Simulation summary

SrPbF6 in R-3 by GGA-PBEsol -> K_0 5 GPa
half-Heusler ZrRuTe by DFT-LDA -> atomic volume 20.0 Å³/atom
Mg2GeSiP4 in I-4 by r2SCAN meta-GGA (remark: without LO-TO splitting) -> top zone-centre optical mode 470 cm^-1
cubic CoNiZnSi in F-43m by HSE06 hybrid DFT (remark: doubtful) -> E_f -0.37 eV atom⁻¹
hexagonal FrScSe2 in P6_3/mmc by DD-PBE0 -> theoretical band gap 2.40 eV
orthorhombic RuSi in Pnma by r2SCAN meta-GGA -> intrinsic resistivity at 300 K 35.8 μΩ·cm
monoclinic MgCuSe2 in Cm by HSE06 hybrid DFT -> theoretical band gap 0.00 eV
triclinic LiCuInAlTe3S in P1 by PET-OMAD-S+D3(BJ) (machine-learned potential) -> atomic volume 25.6 Å³/atom
tetragonal ZnBe4Se2Te3 in I-4m2 by MACE-MPA-0 (machine-learned potential) -> G_Hill 32.61 GPa, polycrystalline Young's modulus (Hill) 83.84 GPa, elastic stiffness coefficient c11 112.3 GPa, elastic stiffness coefficient c12 27.20 GPa, elastic stiffness coefficient c13 50.89 GPa, elastic stiffness coefficient c33 105.3 GPa
SrAgGe3 in Fmm2 by HSE06 hybrid DFT -> DOS within ~0.4 eV of E_F 0.230 states/eV per atom
monoclinic TaMo3CN in Cm by HSE06 hybrid DFT (remark: doubtful: it includes the strain energy of another functional's geometry) -> E_f -0.26 eV atom⁻¹
TiNb2Mn3 in P4/mmm by r2SCAN meta-GGA -> cell parameter a 3.029 Å, unit cell dimension c 9.058 Å, mass density 7.962 g/cm^3, avg. NN distance r_NN 2.614 Å, minimum first-shell coordination distance d_min of Mn 2.607 Å, largest Mn–ligand distance in the first coordination shell 2.640 Å
rhombohedral ordered CaS0.5Se0.5 in R-3m, biaxially strained by +0.75% in the (0001) plane by rSCAN -> atomic volume 24.8 Å³/atom
monoclinic ordered Sn0.25Ge0.75Se2 in C2 by PBEsol+D3(BJ) (remark: doubtful: it includes the strain energy of another functional's geometry) -> E_f -0.19 eV atom⁻¹
monoclinic LuAlTa2O8 in P2/m by GGA-PBEsol (remark: without LO-TO splitting) -> top zone-centre optical mode 822 cm^-1
monoclinic Cu2NiSiO4 in P2/m by r2SCAN meta-GGA -> magnetic moment 0.25 μB/atom